Calculated properties

According to PBEsol on HSE06 geometries, a H–Au defect pair (Hᵢ–Au_Si) in elemental silicon-I (charge -1, spin 1/2, about C1 symmetry, nucleus: Si with 3 Si at 2.32 to 2.35 Å, 1 Au at 2.45 Å and 1 H at 2.62 Å, with the most spin) (remark: the isotropic part lacks core polarization) has a Si-29 contact hyperfine constant of -74.6 MHz and an axial spin-dipolar term b of the ²⁹Si A-tensor (A∥ = a_iso + 2b) of -20.4 MHz.